Computed values

Within r2SCAN+rVV10, a surface Ti atom (bonded to 5 O, and to Cl of the adsorbate; 0.7 Å below the adsorbate-free surface's top heavy atom; one of 2 alike) beside intact adsorbed AlCl3 on clean anatase TiO$_{2}$(101) (θ = 0.86 nm⁻²) is found to have a smallest bonded Ti–O distance of 1.82 angstrom, a maximum Ti–O bond length of 2.07 angstrom and a Ti–Cl(ads) bond length of 2.68 angstrom.